Calculated properties

ordered HfNbMn3Ga0.5Al0.5 (P-3m1), (10-10) slab by r2SCAN → specific surface energy 2.2 J m-2
BaB2C2 (I4/mcm), (001) surface by r2SCAN (remark: may be polar) → specific surface energy 1.5 J m-2
TiFe4ZnSi2 (P4/mmm), (113) surface by r2SCAN → specific surface energy 2.1 J m-2
GeI2 (Fd-3m), (111) surface by r2SCAN → specific surface energy 0.1 J m-2
BiSrCs (Pnma), (101) slab by r²SCAN+rVV10 → specific surface energy 0.4 J m-2
ScTaCo6 (Fm-3m), (211) surface by r2SCAN → specific surface energy 2.2 J m-2
BaTiS3 (P63cm), (10-10) surface by r2SCAN → specific surface energy 0.4 J m-2
PbGa4LiAs3 (P-43m), (311) slab by r2SCAN → specific surface energy 0.4 J m-2
GaCdAsS (R3m), (01-15) slab by r2SCAN (remark: may be polar) → specific surface energy 0.8 J m-2
AlMg3Ca6 (P21/m), (10-1) slab by r2SCAN → specific surface energy 0.6 J m-2
Y3BO3N2 (P-6m2), (21-30) slab by r2SCAN (remark: may be polar) → specific surface energy 1.2 J m-2
SnBi2Sb2Se4 (P-3m1), (01-13) slab by r²SCAN+rVV10 → specific surface energy 0.5 J m-2
WLaO3 (Pnma), (210) slab by r2SCAN (remark: perhaps lowered by a distortion) → specific surface energy 1.4 J m-2
GeTc2O6 (P-31m), (10-12) slab by r2SCAN (remark: may be polar) → specific surface energy 1.4 J m-2
BaHgSnTe4 (P4/nbm), (211) surface by r²SCAN+rVV10 → specific surface energy 0.4 J m-2
Suzuki phase MgLi6F8, (110) slab by r2SCAN → specific surface energy 0.8 J m-2
CrNi2O5 (I41/amd), (114) slab by r²SCAN+U (remark: may be polar) → specific surface energy 1.0 J m-2
Tc2BiNaO6 (Pmn21), (100) slab by r²SCAN+rVV10 → specific surface energy 1.2 J m-2
pyrochlore lutetium pyrogermanate, (110) slab by r2SCAN (remark: may be polar) → specific surface energy 1.8 J m-2
Tl2Se2O7 (P1), (1-11) slab by r2SCAN → specific surface energy 0.1 J m-2
LiSiON (Pca21), (010) slab by r2SCAN → specific surface energy 0.7 J m-2
ordered Ba0.25Sr0.75AgBi (C2/m), (111) slab by r²SCAN+rVV10 → specific surface energy 0.7 J m-2
Ta3LiN4 (Pmma), (111) slab by r2SCAN → specific surface energy 2.4 J m-2
NiNbSi (Cmcm), (001) slab by r2SCAN → specific surface energy 2.4 J m-2
Zr3CsF13 (R-3m), (01-15) slab by r²SCAN+rVV10 → specific surface energy 0.4 J m-2
Ba2AuAs (Fm-3m), (110) surface by r2SCAN → specific surface energy 0.6 J m-2
Cr3TeSe2 (P63/mmc), (10-11) slab by r²SCAN+rVV10 → specific surface energy 0.7 J m-2
PdCo4 (C2/c), (112) slab by r²SCAN+rVV10 → specific surface energy 2.4 J m-2
Mn3CoPd2 (P4/mmm), (110) surface by r2SCAN → specific surface energy 1.8 J m-2
kesterite-type copper magnesium tin sulfide, (101) slab by r²SCAN+rVV10 (remark: may be polar) → specific surface energy 0.7 J m-2
BeMgB4C4 (Cm), (401) slab by r²SCAN+rVV10 (remark: may be polar) → specific surface energy 2.2 J m-2
NiTiO3 (nickel titanate) (R3c), (11-20) slab by r²SCAN+U → specific surface energy 1.6 J m-2